Computed values

compound	symmetry	theory	remark	ΔH_mix relative to HgTe (F-43m) and ZnTe (F-43m) [meV/atom]
ZnHg3Te4	P-43m	SCAN	doubtful: it includes the strain energy of another functional's geometry	9.475